Computed values

Task: estimate the PBEsol ΔSCF on r²SCAN+rVV10 geometries result for a C atom (in C6H16HfN2; bonded to 2 H, N and C; one of 2 alike) of the adsorbed product of the step O-H* + O-Hf(NEtMe)3* → (O)2Hf(NEtMe)2* + HNEtMe (earlier: Hf(NEtMe)4 binds at O-H and loses NEtMe as HNEtMe) on silicon (100) surface (2×1) whose dimers each carry one hydrogen atom and one OH group, with all the groups on the same side of the row (coverage 0.85 × 10¹⁴ cm⁻²) (remark: not checked against measurements; the product may have lower forms).
Answer: C 1s XPS peak shift in binding energy, referenced to C with bonds to 2 H, N and C in Hf(NEtMe)4 vapour -0.56 eV

Task: estimate the r²SCAN ΔSCF on r²SCAN+rVV10 geometries result for a C atom (in C4H10O3P; bonded to 3 H and C) of reacted BuPO3H2 (split into C4H10O3P (on Si) and H (on O)) on dried amorphous SiO2, with strained, exposed Si and 1.4 free OH per nm² (coverage 0.69 per nm²) (remark: not checked against measurements; one small patch, and a learned potential made the glass; the surface is metastable, as it has a lower form; other products may be lower).
Answer: core-level C 1s binding-energy shift (relative to C bonded to 3 H and C in gaseous BuPO3H2) -0.21 eV, initial-state part of the C 1s shift (relative to C bonded to 3 H and C in gaseous BuPO3H2) 0.36 eV and final-state (screening) part of the C 1s shift (relative to C bonded to 3 H and C in gaseous BuPO3H2) -0.57 eV

Q: What does r²SCAN ΔSCF on r²SCAN+rVV10 geometries give for a C atom (in C6H18N3Sn; bonded to 3 H and N; C-N 1.47 Å) of the adsorbed product of the step O-H* + Sn(NMe2)4 → O-Sn(NMe2)3* + HNMe2 on (001)-oriented monoclinic HfO₂ after surface hydroxylation (7.6 × 10¹⁴ OH/cm² in bridging sites) (coverage 0.95 × 10¹⁴ cm⁻²) (remark: not checked against measurements; the product may have lower forms)?
A: The carbon 1s binding energy minus that of carbon bonded to 3 hydrogen atoms and one nitrogen atom in gaseous Sn(NMe2)4 is -0.45 eV, the initial-state shift ΔE_init(C 1s) relative to C bonded to 3 H and N in a free Sn(NMe2)4 molecule is 0.74 eV and the final-state (screening) part of the C 1s shift (relative to C bonded to 3 H and N in gaseous Sn(NMe2)4) is -1.19 eV.

Task: estimate the PBEsol ΔSCF on r²SCAN+rVV10 geometries result for a C atom (bonded to 3 H and Al, and to Rh of the surface) of intact adsorbed AlMe2(OiPr) on clean Rh(111) surface (coverage 1.01 × 10¹⁴ cm⁻²) (remark: not checked against measurements; partly dissociated, with a bond stretched by over 18%; at best metastable, as a reacted form is lower).
Answer: C 1s core-level shift (CLS) with respect to carbon bonded to 3 H and one Al in the free dimethylaluminium isopropoxide molecule, after adding the work function of the surface without the adsorbate -0.76 eV

Task: estimate the PBEsol ΔSCF on r²SCAN+rVV10 geometries result for a C atom (in C3H9Si; bonded to 3 H and Si; one of 2 alike) of reacted SiMe3Cl (split into C3H9Si (on N and Ti) and Cl (on Ti)) on clean TiN(100) slab (coverage 0.86 × 10¹⁴ cm⁻²) (remark: not checked against measurements; other products may be lower).
Answer: C 1s core-level shift relative to C bonded to 3 H and Si in gas-phase SiMe3Cl (adsorbate-free surface's work function added) -2.23 eV

Task: estimate the PBEsol ΔSCF on HSE06 geometries result for a C atom (bonded to 1 H at 1.10 Å and 3 Si at 1.92 to 1.96 Å; bonded to the added H; 3.9 Å into the 4H-SiC from the interface at the Si face (0001) of 4H-SiC) at interstitial H (charge +1; 4.5 Å into the 4H-SiC from the interface at the Si face (0001) of 4H-SiC) in a stack of nitrogen-containing SiO₂ on the ±(0001) surfaces of 4H-SiC (remark: atoms' shifts narrowly missed their lab check; one small model of the interface).
Answer: change in the same atom's C 1s binding energy on introducing the defect 1.63 eV, initial-state C 1s binding energy shift relative to the same atom in the defect-free structure 1.64 eV and screening part of the defect-induced C 1s core-level shift (same atom, with vs. without the defect) -0.01 eV

Task: estimate the HSE06 ΔSCF on r²SCAN+rVV10 geometries result for a C atom (in C2H5; bonded to 3 H and C) of reacted AlEt3 (split into C4H10Al (on Ge) and C2H5 (on Si)) on bare Si0.5Ge0.5(100), with buckled dimers (p(2×2)) (coverage 0.82 per nm²) (remark: not checked against measurements; one random arrangement of the alloy; other products may be lower).
Answer: ΔBE(C 1s) vs. C bonded to 3 H and C in AlEt3(g) -1.01 eV

Q: What does RPBE ΔSCF on r²SCAN+rVV10 geometries give for a C atom (bonded to H, 2 C and Hf; one of 5 alike) of intact adsorbed HfCp2Me2 on clean Ru(0001) surface (coverage 0.99 × 10¹⁴ cm⁻²) (remark: not checked against measurements; at best metastable, as a reacted form is lower; a charge-transfer final state, so the main line may lie higher)?
A: The core-level C 1s binding-energy shift (relative to C bonded to H, 2 C and Hf in gaseous HfCp2Me2, after adding the adsorbate-free surface's work function) is -0.01 eV.

Q: What does RPBE ΔSCF on r²SCAN+rVV10 geometries give for a C atom (bonded to O and Mo, and to 2 Ru of the surface) of intact adsorbed Mo(CO)6 on clean RuAl(110) slab (coverage 1.00 × 10¹⁴ cm⁻²) (remark: not checked against measurements; at best metastable, as a reacted form is lower)?
A: The chemical shift ΔE_b of the C 1s photoelectron line after adding the work function of the surface without adsorbates, taking C attached to O and Mo in gas-phase Mo hexacarbonyl as zero is -3.06 eV.

Q: What does RPBE ΔSCF on r²SCAN+rVV10 geometries give for a C atom (in C4H4S; bonded to H, C and S, and to Co of the surface) of reacted thiophene (rearranged) on clean Co(0001) surface (coverage 1.19 × 10¹⁴ cm⁻²) (remark: not checked against measurements; other products may be lower)?
A: The core-level C 1s binding-energy shift (relative to C bonded to H, C and S in gaseous thiophene, after adding the adsorbate-free surface's work function) is -1.66 eV.

Q: What does r²SCAN ΔSCF on r²SCAN+rVV10 geometries give for a C atom (bonded to 2 H and C, and to Al of the surface) of intact adsorbed AlEt3 on amorphous Al₂O₃ surface at a coverage of 7.2 F atoms per nm² (coverage 0.90 × 10¹⁴ cm⁻²) (remark: not checked against measurements; one small patch, and a learned potential made the glass; the surface is metastable, as it has a lower form; partly dissociated, with a bond stretched by over 18%; a bond of the surface opens)?
A: The C 1s binding energy shift relative to C bonded to 2 H, C and Al in gas-phase triethylaluminum is 1.01 eV, the initial-state part of the C 1s shift (relative to C bonded to 2 H, C and Al in gaseous AlEt3) is 1.95 eV and the final-state (screening) part of the C 1s shift (relative to C bonded to 2 H, C and Al in gaseous AlEt3) is -0.94 eV.

Task: estimate the r²SCAN ΔSCF on r²SCAN+rVV10 geometries result for a C atom (bonded to 3 H and Al; one of 2 alike) of intact adsorbed AlMe2(OiPr) on Mo(110)-(2×1)-O (θ = 1/2, 3-fold hollow sites) (coverage 0.89 × 10¹⁴ cm⁻²) (remark: not checked against measurements; at best metastable, as a reacted form is lower; the hole is probably overscreened in this small cell).
Answer: C 1s core-level shift (CLS) with respect to carbon bonded to 3 H and one Al in the free dimethylaluminium isopropoxide molecule, after adding the work function of the surface without the adsorbate -1.09 eV and final-state (screening) part of the C 1s shift (relative to C bonded to 3 H and Al in gaseous AlMe2(OiPr), after adding the adsorbate-free surface's work function) -1.47 eV